Simulation summary

- Cs2PbF6 [Fm-3m]: r2SCAN meta-GGA D_calc 4.94 g/cm3, decomposition energy ΔE_d (compound minus competing phases) 30 meV per atom, cohesive energy of the solid 3.68 eV/atom
- CsSiPTe [C2]: r2SCAN+rVV10 D_calc 3.85 g/cm3, cohesive energy of the solid 3.46 eV/atom
- Nb4CoAl [P4/mcc]: r2SCAN meta-GGA D_calc 7.67 g/cm3, cohesive energy of the solid 5.81 eV/atom, electronic density of states at the Fermi level N(E_F) 0.998 per eV per atom
- KGeBrCl2 [Pnma]: r2SCAN+rVV10 D_calc 3.03 g/cm3, cohesive energy of the solid 3.24 eV/atom
- dolomite-type barium titanium borate: r2SCAN+rVV10 D_calc 4.24 g/cm3, decomposition energy ΔE_d (compound minus competing phases) 8 meV per atom, cohesive energy of the solid 6.78 eV/atom
- BaCl3 [P21/m]: r2SCAN meta-GGA D_calc 3.17 g/cm3, decomposition energy ΔE_d (compound minus competing phases) 239 meV per atom, cohesive energy of the solid 3.48 eV/atom, electronic density of states at the Fermi level N(E_F) 0.12 per eV per atom
- Ba2PtTiO6 [Fm-3m]: r2SCAN meta-GGA D_calc 7.91 g/cm3, decomposition energy ΔE_d (compound minus competing phases) 19 meV per atom, cohesive energy of the solid 5.71 eV/atom
- AgTaSe2 [P63/mmc]: r2SCAN+rVV10 D_calc 8.76 g/cm3, cohesive energy of the solid 4.83 eV/atom, electronic density of states at the Fermi level N(E_F) 0.204 per eV per atom
- YScS3 [Cmcm]: r2SCAN+rVV10 D_calc 3.73 g/cm3, decomposition energy ΔE_d (compound minus competing phases) -6 meV per atom, cohesive energy of the solid 5.89 eV/atom [measured: YScS3 (orthorhombic, Pna21): density = 3.63 g/cm³ (single crystal, X-ray density)]
- TlInSiSe4 [I-4]: r2SCAN+rVV10 D_calc 5.51 g/cm3, cohesive energy of the solid 3.52 eV/atom
- MnPd2H [I-4m2]: r2SCAN meta-GGA D_calc 9.23 g/cm3, cohesive energy of the solid 3.76 eV/atom, electronic density of states at the Fermi level N(E_F) 0.18 per eV per atom
- Ca2ZnH2 [I4/mmm]: r2SCAN+rVV10 D_calc 2.76 g/cm3, cohesive energy of the solid 2.59 eV/atom, electronic density of states at the Fermi level N(E_F) 0.488 per eV per atom